DFT results

Formula, Space group, System, Method, Remark, Result
monoclinic ZnTi(BO₃)₂, No. 14, "O-site N, site 4e at 0.48 0.54 0.76", r2SCAN with HSE06 band edges, -, number of unpaired electrons in the +1 charge state 2; number of unpaired electrons in the 0 charge state 1; number of unpaired electrons in the -1 charge state 0.00
rhombohedral InAlSb₂, No. 160, antisite Sb on the Al sublattice, r2SCAN+rVV10 with HSE06 band edges, -, emission FWHM at 300 K for electron capture in charge state +1 0.20 eV
CaCr(PO4)2, C2/m, "(100) surface, ending in O over O", r2SCAN meta-GGA, -, surface formation energy 1.14 J/m2
TiCrAs2, P-3m1, "(0001) surface, ending in half a plane of Cr over As", r2SCAN meta-GGA, -, surface formation energy 1.80 J/m2
anatase (titanium(IV) oxide), -, Ti-site Nb, HSE06 hybrid DFT, -, defect magnetic moment μ in the q = +1 state 0 Bohr magnetons
Y2Zn3Ge, Fmmm, "(111) surface, ending in ZnGe over 2 Y", r2SCAN meta-GGA, -, workfunction 3.71 eV
Sr₁.₅Ba₀.₅In₂O₅, No. 46, chemically disordered alloy, HSE06 hybrid DFT, -, calculated band gap 2.29 eV
Li(O2)4, R-3m, "(21-31) surface, ending in 2 O over 2 O", r2SCAN+rVV10, -, workfunction 4.87 eV
1T-hafnium(IV) sulfide, -, S-site P, r2SCAN+rVV10 with HSE06 band edges, -, "zero-phonon line (ZPL) for electron capture at q = 0 1.27 eV; Franck–Condon relaxation energy on electron trapping by the 0 charge state 0.50 eV; mean energy of the phonons coupled to electron capture by a center of charge 0 25 meV; Huang–Rhys factor S (lower bound, electron capture, q = 0) 20.1; classical energy barrier to non-radiative electron capture by the defect in charge state 0 0.30 eV; PL peak position for radiative electron capture by the 0 charge state 0.77 eV"
2H-tungsten(IV) sulfide, No. 194, H interstitial complexed with a missing W atom, r2SCAN meta-GGA, -, (-/0) acceptor level above the valence band 0.16 eV; (2-/-) double acceptor level above the valence band 0.68 eV
hexagonal TaRu₃, No. 187, Ba in dilute solid solution, r2SCAN meta-GGA, it replaces Ru, ΔH_sol at saturation 4.49 eV; relaxation volume ΔV_rel 12.7 Å³ per solute atom
Mg0.938Sn0.062O, Fm-3m, random alloy, r2SCAN meta-GGA, -, mean nearest-neighbor Mg–O bond distance 2.13 Å; mean nearest-neighbor Sn–O bond distance 2.34 Å
monoclinic IrSbSe₄(100) slab, No. 12, "Se-terminated, with Se and IrSb beneath, from the bulk band edges", HSE06 hybrid DFT, -, ionisation energy 5.66 eV
ZrO2, Pca21, Sn on Zr's site, HSE06 hybrid DFT, -, (2-/0) transition level above the valence band 4.33 eV; (2-/0) transition level below the conduction band 1.18 eV
BaP3, C2/m, "Ge on P's site, site 4i at 0.41 0 0.02, in the growth that favours it most", r2SCAN+rVV10 with HSE06 band edges, -, defect formation energy at the valence band maximum (q = +1) 0.74 eV; defect formation energy at the valence band maximum (q = 0) 0.91 eV; defect formation energy at the valence band maximum (q = -1) 1.39 eV
trigonal Li₂CeP₂(10-11) slab, No. 164, "Li-terminated, with P beneath, from the bulk band edges", HSE06 hybrid DFT, -, electron affinity χ 3.15 eV
monoclinic yttrium oxide fluoride (YOF), No. 14, native Y interstitial, r2SCAN with HSE06 band edges, further charges may be stable, (2+/3+) triple donor level above the valence band 3.93 eV; (2+/3+) triple donor level below the conduction band 2.73 eV; (+/2+) double donor level above the valence band 4.48 eV; (+/2+) double donor level below the conduction band 2.18 eV; (0/+) donor level above the valence band 5.52 eV; (0/+) donor level below the conduction band 1.14 eV
rhombohedral IGZO (ZnInGaO₄), No. 160, Ga-site Mn, HSE06 hybrid DFT, further charges may be stable, (0/+) donor level above the valence band 0.39 eV; (0/+) donor level below the conduction band 2.64 eV
orthorhombic DyCrB₄(211) slab, No. 55, "DyCrB₄-terminated, with DyCrB₄ beneath", r2SCAN meta-GGA, -, workfunction 4.09 eV
Pb₀.₃₇₅Ge₀.₆₂₅Se, No. 62, chemically disordered alloy, HSE06 hybrid DFT, -, "band gap from the valence band maximum to the conduction band edge near k = (0, 0.31, 0.23) 1.54 eV; E_c(k) − E_VBM at zone-boundary k = (0, 0.5, 0) 1.73 eV"
tetragonal MnAu(001) slab, No. 123, "terminated by half a plane of Au, with Mn beneath", r2SCAN meta-GGA, -, atom-projected moment m of the Mn atoms closest to the surface 4.31 Bohr magnetons
cubic HfNiIrAl(100) slab, No. 216, "NiIr-terminated, with HfAl beneath and, on the other side, HfAl-terminated, with NiIr beneath", r2SCAN meta-GGA, -, average surface energy 2.64 J/m2; mean tensile surface stress τ (in-plane average) 3.7 N/m
rhombohedral SnGe₇Te₈(01-15) slab, No. 160, "terminated by 4 Te, with 3 Ge beneath and, on the other side, terminated by 4 Ge, with 4 Te beneath", r2SCAN+rVV10, -, average surface energy 0.37 J/m2; mean tensile surface stress τ (in-plane average) 0.3 N/m
orthorhombic La₂WO₆, No. 31, "W-site Ni, site 4b at 0.17 0.73 0.99", r2SCAN with HSE06 band edges, further charges may be stable, (3-/2-) triple acceptor level above the valence band 2.68 eV; (3-/2-) triple acceptor level below the conduction band 1.66 eV; (4-/3-) transition level above the valence band 3.23 eV; (4-/3-) transition level below the conduction band 1.11 eV